bare TiN(100), bis(ethylbenzene)molybdenum adsorbed on a full inhibitor layer of butanethiol (bound by BuSH → C4H9S* + ½ H2; 5.6 per nm²), less one molecule per cell,, 1.78 nm² cell by optB88-vdW//r²SCAN+rVV10 (remark: not checked against measurements; a structure isn't fully relaxed; its electronic state is in doubt; the reference layer relaxed to a lower form) -> molecular adsorption energy (negative if bound) -0.96 eV
bare W(110) slab, HfI4 adsorbed on a full inhibitor layer of acetic acid (bound by AcOH → C2H3O2* + ½ H2; 7.4 per nm²), less one molecule per cell,, cell footprint 1.48 nm² by optB88-vdW//r²SCAN+rVV10 (remark: not checked against measurements) -> molecular adsorption energy (negative if bound) -0.66 eV
amorphous HfO2 with 6.7 OH per nm², tetrakis(tert-butoxo)hafnium adsorbed on a full inhibitor layer of butylphosphonic acid (bound by BuPO3H2 + OH* → PC4H10O3* + H2O; 3.3 per nm²), less one molecule per cell,, 1.19 nm² cell by rev-vdW-DF2//r²SCAN+rVV10 (remark: not checked against measurements; crowded by its periodic images; one patch of a glass that a learned potential made) -> molecular adsorption energy (negative if bound) -1.07 eV
bare Ru(0001) slab, dicarbonyl(cyclopentadienyl)(ethyl)ruthenium adsorbed on a full inhibitor layer of acetylacetone (enol) (bound by Hacac → C5H7O2* + ½ H2; 2.5 per nm²), less one molecule per cell,, cell footprint 1.57 nm² by optB88-vdW//r²SCAN+rVV10 (remark: not checked against measurements; it binds more strongly between the inhibitors) -> molecular adsorption energy (negative if bound) -0.99 eV
methyl-functionalized amorphous SiO$_{2}$ (model of SiOCH) with 2.8 Si-CH$_{3}$/nm² and 1.4 OH/nm², trichloro(cyclopentadienyl)hafnium adsorbed, cell footprint 1.45 nm² by HSE06-D3(BJ)//r²SCAN+rVV10 (remark: not checked against measurements; one patch of a glass that a learned potential made; the slab may have a lower form) -> molecular adsorption energy (negative if bound) -0.90 eV
amorphous Si$_{3}$N$_{4}$ with 4.3×10¹⁴ cm⁻² NH$_{2}$ and 4.3×10¹⁴ cm⁻² NH, MoCl5 adsorbed on a full inhibitor layer of hexafluoroacetylacetone (enol) (bound by Hhfac + NH2* → C5HO2F6* + NH3; 1.7 per nm²), less one molecule per cell,, cell footprint 1.16 nm² by r²SCAN+rVV10 (remark: not checked against measurements; one patch of a glass that a learned potential made; the slab has a lower form) -> molecular adsorption energy (negative if bound) -1.26 eV
hydroxylated m-ZrO$_{2}$($\bar{1}$11) slab carrying 4.5 bridging OH per nm², bis(ethylcyclopentadienyl)ruthenium adsorbed on a full inhibitor layer of (dimethylamino)trimethylsilane (bound by SiMe3(NMe2) + H* → SiC3H9* + C2H7N; 3.0 per nm²), cell footprint 1.33 nm² by HSE06-D3(BJ)//r²SCAN+rVV10 (remark: not checked against measurements) -> molecular adsorption energy (negative if bound) -0.66 eV
bare Cu(111) slab, tricarbonyl(2,3-dimethylbutadiene)ruthenium adsorbed on a full inhibitor layer of ethanol (bound by EtOH → C2H5O* + ½ H2; 4.7 per nm²), cell footprint 1.48 nm² by optB88-vdW//r²SCAN+rVV10 (remark: not checked against measurements) -> molecular adsorption energy (negative if bound) -0.63 eV